Computed values

Crystal; Symmetry; System; Method; Remark; Result
cubic barium titanium oxide; -; +1.8% shear deformation between [110] and [001]; PBE; -; "directionally averaged hole effective mass (harmonic mean) 1.206 mₑ; strain-induced change in total energy 1.553 meV atom⁻¹; shear component of the stress tensor 2.123 GPa"
MgWO₄ (magnesium tungsten oxide); #141; -; LDA; -; directionally averaged hole effective mass (harmonic mean) 3.140 mₑ
AlTaO₄ (aluminium tantalate); #12; uniaxially strained by -2.25% along [010], zero transverse strain; PBEsol; -; "directionally averaged hole effective mass (harmonic mean) 2.546 mₑ; strain-induced change in total energy 7.488 meV atom⁻¹; axial stress under uniaxial loading (tensile positive) -8.753 GPa"
PbHfO2S; P4/mmm; at 6 GPa; PBE; doubtful; directionally averaged hole effective mass (harmonic mean) 0.287 mₑ
InAlO₃; #8; -; PBE; doubtful; directionally averaged hole effective mass (harmonic mean) 3.237 mₑ
InCu₇O₄; #12; uniaxially strained by +1% along [001], zero transverse strain; PBE; -; "directionally averaged hole effective mass (harmonic mean) 1.525 mₑ; strain-induced change in total energy 0.414 meV atom⁻¹; axial stress under uniaxial loading (tensile positive) 0.909 GPa"
AuLiTe₄; #13; -; r2SCAN; -; directionally averaged hole effective mass (harmonic mean) 0.418 mₑ
ScInAlN₃; #8; -; vdW-DF-C09; doubtful; directionally averaged hole effective mass (harmonic mean) 1.257 mₑ
ordered Zr₀.₅Ti₀.₅O₂; #119; -; PBE; -; directionally averaged hole effective mass (harmonic mean) 2.941 mₑ
delafossite ScCuO2; R-3m; at 1.5 GPa; AM05; doubtful; directionally averaged hole effective mass (harmonic mean) 0.903 mₑ
ordered In₀.₂₅Ga₀.₇₅Te₀.₅Se₀.₅; #156; -; r2SCAN+D3(BJ)-ATM; -; "directionally averaged hole effective mass (harmonic mean) 0.333 mₑ; polycrystalline shear modulus in the Voigt-Reuss-Hill approximation 15.83 GPa; E_Hill 39.35 GPa; elastic stiffness coefficient c11 77.86 GPa; elastic stiffness coefficient c12 21.10 GPa"
TiSiO₄ (titanium orthosilicate); #5; -; PBEsol; doubtful; directionally averaged hole effective mass (harmonic mean) 1.681 mₑ
pyrochlore indium digermanate; -; (110) in-plane biaxial strain of +1%, no out-of-plane cell relaxation; r2SCAN; doubtful; directionally averaged hole effective mass (harmonic mean) 1.883 mₑ
ordered KSnAs₀.₅Sb₀.₅; #156; -; PBE; doubtful: the gap is so narrow that the bands may be inverted; directionally averaged hole effective mass (harmonic mean) 0.326 mₑ
BeCd2ZnSe4; Pm; +1.5% biaxial strain in the (100) plane, other dimensions held; PBE+D3; -; directionally averaged hole effective mass (harmonic mean) 0.268 mₑ
ordered Mg₀.₂₅Zn₀.₇₅O; #156; under biaxial strain of -1.5% in the (101̄0) plane; PBEsol; -; "directionally averaged hole effective mass (harmonic mean) 0.692 mₑ; strain-induced change in total energy 3.156 meV atom⁻¹; average in-plane stress (σxx + σyy)/2 (tensile > 0) -2.634 GPa"
ordered In₀.₅Ga₀.₅N; #8; -; PBEsol; -; directionally averaged hole effective mass (harmonic mean) 0.214 mₑ
ordered Mo₀.₅W₀.₅Te₂; #12; uniaxially strained by -1.5% along [010], zero transverse strain; rVV10; doubtful; directionally averaged hole effective mass (harmonic mean) 0.631 mₑ
alpha-sodium metaaluminate; #166; -0.5% [11̄00] uniaxial strain; PBEsol; doubtful; directionally averaged hole effective mass (harmonic mean) 1.049 mₑ
rock-salt magnesium telluride; -; -; PBE; -; directionally averaged hole effective mass (harmonic mean) 0.447 mₑ
ScLuAl₂O₆; #14; -; PBEsol; -; directionally averaged hole effective mass (harmonic mean) 1.200 mₑ
ZrSiN₂O; #9; -; optB88-vdW; doubtful; directionally averaged hole effective mass (harmonic mean) 1.832 mₑ
ordered Cd₀.₆₂₅Zn₀.₃₇₅S₀.₅Se₀.₅; #8; -; PBEsol; -; directionally averaged hole effective mass (harmonic mean) 0.238 mₑ
Ru4GeSi3; R3; -; r2SCAN; doubtful: the gap is so narrow that the bands may be inverted; directionally averaged hole effective mass (harmonic mean) 1.301 mₑ
LiOH (anhydrous lithium hydroxide); #129; -; rev-vdW-DF2; -; directionally averaged hole effective mass (harmonic mean) 1.867 mₑ
ordered Ga₀.₂₅Al₀.₇₅N; #156; (0001) in-plane biaxial strain of +3%, no out-of-plane cell relaxation; PBEsol; -; "directionally averaged hole effective mass (harmonic mean) 0.650 mₑ; strain-induced change in total energy 28.08 meV atom⁻¹; average in-plane stress (σxx + σyy)/2 (tensile > 0) 13.32 GPa"
LaYBr₃Cl₃; #174; under biaxial strain of +1.5% in the (0001) plane; LDA; doubtful; directionally averaged hole effective mass (harmonic mean) 1.013 mₑ
YTaO4; P21; -1% biaxial strain in the (001) plane; revPBE; -; directionally averaged hole effective mass (harmonic mean) 1.786 mₑ
Sn₃HfF₁₀; #47; 12 GPa; PBE; doubtful; directionally averaged hole effective mass (harmonic mean) 2.030 mₑ
TiGeN₂O; #9; -; r2SCAN; -; directionally averaged hole effective mass (harmonic mean) 2.073 mₑ
MnBi2S4; R-3m; -; LDA; -; "directionally averaged hole effective mass (harmonic mean) 0.465 mₑ; maximum local spin moment 4.272 μ_B"
MgGeHf2O6; R3; -; LDA+U; -; directionally averaged hole effective mass (harmonic mean) 5.601 mₑ